amorphous In-Ga-Zn oxide (In:Ga:Zn = 2:1:2), O atom (bonded to 3 In; 3.08 Å from the defect) at an O vacancy holding one H (charge -1; as H on metal; the missing O was bonded to 3 In and 1 Ga; nearest metals Ga at 1.6 Å, In at 2.2 Å, In at 2.4 Å, In at 2.5 Å and Ga at 3.4 Å) by r²SCAN (remark: not checked against measurements; a learned potential made the glass; it may ionize in a larger cell; metals trap two of the electrons, and in HSE06 such forms are almost never as stable as charge +1; includes a lasting rearrangement of the glass; without the cell's charged background, about 0.2 eV higher per unit of positive charge; with the core hole its sign may differ) => initial-state O 1s binding energy relative to the average for oxygen in the defect-free film -0.15 eV, O 1s binding energy shift without final-state effects, relative to the same atom in the absence of the defect -0.08 eV